Calculated properties

Within LAK on r2SCAN geometries, an In atom (bonded to 5 O at 2.09 to 2.22 Å) in amorphous In-Zn oxide (In:Zn = 2:1) (defect-free, quenched sample 7) (remark: such values missed their lab check, which had only other elements; a learned potential made the glass; the sign means little, as η is near 1) is found to have a QCC C_Q for In-115 of 157 MHz.
An In atom (bonded to 5 O; 2.32 Å from the defect) at an O vacancy (charge +2; the missing O was bonded to 4 In; nearest metals In at 2.3 Å, In at 2.3 Å, In at 2.5 Å, In at 2.7 Å and Ga at 3.8 Å) in a-InGaO (In:Ga = 2:1) was studied in r²SCAN (remark: such values missed their lab check, which had only other elements; a learned potential made the glass), where its QCC C_Q for In-115 equals -219 MHz and its quadrupolar asymmetry equals 0.33.